Calculations on PtNi2F8 (space group C2/m) with HLE16 (remark: not the ground state) yield a maximum local spin moment of 1.639 μ_B.
With hybrid DFT (HSE06), we obtain for Sn2PtLa (space group P21/m) a DOS within ~0.4 eV of EF of 0.300 states/eV per atom.
Calculations on the (010) surface plane of TiScGe4 (space group Amm2) (t_film = 9.3 Å) with DFT-PBEsol yield a work function Φ of 4.28 eV.
Calculations on a neutral Ta-on-Nb antisite in Ta3NbC2N2 (space group P-6m2) (32-atom cell) with DFT (r2SCAN) yield a DOS within ~0.4 eV of EF of 0.491 states/eV per atom.
Calculations on zinc-site gallium (Ga_Zn) (site 2 of 2) in Zn3Cs2S4 (space group Ibam) (1/12 substitution) with DFT-PBEsol yield a total spin moment ms of the cell of 1 μ_B and a maximum local spin moment of 0.241 μ_B.
With DFT (r2SCAN), we obtain for Ni2Fe7 (space group P-3m1) a lattice constant a of 4.035 angstrom, a length of lattice vector c of 7.402 angstrom, a mass density of 8.086 g cm⁻³, a mean nearest-neighbour distance of 2.460 angstrom and a shortest interatomic contact of 2.450 angstrom.
With DFT-PBEsol, we obtain for BiTa3Cs4O12 (space group Im-3m) a theoretical Eg of 0.00 eV.
Calculations on lead-site silver (Ag_Pb) (site 1 of 2) in NbZrPb2O6 (space group R3m) (1/8 substitution) with optB88-vdW (remark: doubtful: it includes the strain energy of another functional's geometry) yield a substitution energy of 0.27 eV.